Simulation summary

crystal & space group & system & theory & remark & result \\
\hline
In5PSb4 & R3m & - & BLYP & - & D(E) averaged from about 0.2 eV below to about 0.2 eV above E_F 0.071 states/eV per atom \\
hexagonal Al₅Si & P6̄2m, #189 & - & WC & - & D(E) averaged from about 0.2 eV below to about 0.2 eV above E_F 0.452 states/eV per atom \\
rhombohedral Ti₂GaN & R3m, #160 & keeping the Ti₂AlN lattice & DFT-HSE06 & - & D(E) averaged from about 0.2 eV below to about 0.2 eV above E_F 0.322 states/eV per atom; average Fermi velocity 4.633 10⁵ m/s \\
tetragonal Mo₂RhCu & P4/mmm, #123 & keeping the Mo₂RhPt lattice & DFT-r2SCAN & - & D(E) averaged from about 0.2 eV below to about 0.2 eV above E_F 1.034 states/eV per atom; average Fermi velocity 3.552 10⁵ m/s \\
rhombohedral TlErTe₂ & R3̄m, #166 & - & DFT-r2SCAN & not the ground state; doubtful: the cell isn't fully relaxed & D(E) averaged from about 0.2 eV below to about 0.2 eV above E_F 1.285 states/eV per atom; average Fermi velocity 0.312 10⁵ m/s; electron spin polarization in an energy window around E_F -95.87 %; maximum local spin moment 2.836 Bohr magnetons \\
orthorhombic ordered Sn₀.₃₇₅Si₀.₁₂₅Ge₀.₅ & Amm2, #38 & biaxially strained by -0.5% in the (100) plane & DFT-r2SCAN & - & D(E) averaged from about 0.2 eV below to about 0.2 eV above E_F 0.045 states/eV per atom; energy difference ΔE with respect to the unstrained lattice 0.527 meV per atom; ⟨σ_∥⟩ (tension positive) -0.648 GPa \\
monoclinic AuGeAs₂ & C2/m, #12 & under 20 GPa pressure & DFT-HSE06 & - & D(E) averaged from about 0.2 eV below to about 0.2 eV above E_F 0.279 states/eV per atom \\
VCoGa2 & P4/mmm & - & WC & - & D(E) averaged from about 0.2 eV below to about 0.2 eV above E_F 0.633 states/eV per atom; average Fermi velocity 2.971 10⁵ m/s \\
cubic La₂IrRh & Fm3̄m, #225 & - & DFT (LDA) & - & D(E) averaged from about 0.2 eV below to about 0.2 eV above E_F 0.532 states/eV per atom \\
Ir2PdLi3 & Cmmm & - & MS0 & - & D(E) averaged from about 0.2 eV below to about 0.2 eV above E_F 0.744 states/eV per atom \\
tetragonal TiTa₂Sb & P4₂/mmc, #131 & keeping the TiV₂Sb lattice & BEEF-vdW & - & D(E) averaged from about 0.2 eV below to about 0.2 eV above E_F 0.973 states/eV per atom \\
tetragonal ZrTa₂Mo & P4/mmm, #123 & - & DFT-r2SCAN & - & D(E) averaged from about 0.2 eV below to about 0.2 eV above E_F 1.177 states/eV per atom; average Fermi velocity 3.930 10⁵ m/s; intraband plasma frequency ω_p (isotropic average) 5.800 eV; unscreened plasma energy in the basal plane 6.172 eV; Drude plasma energy ħω_p along the c axis 4.971 eV; orientation-averaged ρλ product 7.249 10⁻¹⁶ Ω m² \\